First-principles data

We ran r2SCAN+rVV10 shifted to the HSE06 gap on SnBr2 (tin bromide) (space group Pnma, #62) and found that its refractive index in the long-wavelength limit is 2.38, its ε_∞ is 5.65, its index of refraction at 589 nm is 2.53, its long-wavelength birefringence is 0.102, its birefringence value (Δn) at λ = 589 nm is 0.123 and its Abbe number (ν_d) is 11.
When AgTeAt (space group C2/m) is calculated with r2SCAN+rVV10 shifted to the HSE06 gap, the refractive index in the long-wavelength limit is 3.87, the ε_∞ is 15.0, the index of refraction at 589 nm is 3.91, the long-wavelength birefringence is 1.831, the birefringence value (Δn) at λ = 589 nm is 2.402 and the photon energy hν at the 1 per micron onset of direct absorption is 0.75 eV.